Calculated properties

## MgY3N [Pm-3m], +1.5% biaxial strain in the (001) plane
DFT-PBEsol results
computed energy gap: 0.00 eV

## tetragonal zircon BiVO4 [I41/amd]
DFT-HSE06 results
computed energy gap: 3.74 eV

## W2Co [Cmmm, No. 65]
DFT-PBEsol results
computed energy gap: 0.00 eV

## Sn3S5Te [P3m1, No. 156]
rev-vdW-DF2 results
computed energy gap: 0.00 eV

## rhombohedral Bi2Te3 [R-3m]
HSE06+D3(BJ) results
computed energy gap: 0.85 eV
experimental value: band gap 0.15 eV (0 K)

## Lu2ZrIn [P4/mmm, No. 123], lattice fixed to that of Sc2ZrIn
HISS results
computed energy gap: 0.00 eV

## MnBeZn2O4 [I-42m, No. 121], lattice fixed to that of MgBeZn2O4
r2SCAN+rVV10 results
computed energy gap: 0.65 eV

## TiNi2 [Fd-3m], -0.8% uniaxial strain along [001]
DFT-r2SCAN results
computed energy gap: 0.00 eV

## Zn4InGaO7 [P63/mmc], -2.4% biaxial strain in the (0001) plane
DFT-HSE06 results
computed energy gap: 2.77 eV
experimental value: Zn4InGaO7 (amorphous): optical gap 2.85 eV (298 K, nominal target composition, film Zn content differs, Tauc plot)

## In2BiP [P-4m2, No. 115]
DFT-HSE06 results
computed energy gap: 0.00 eV

## TaGe [Cmmm, No. 65]
DFT-HSE06 results
computed energy gap: 0.00 eV

## 2H-CuAlO2 [P6_3/mmc, No. 194], +2% biaxial (11-20) strain at constant perpendicular cell length
GLLB-SC results
computed energy gap: 3.06 eV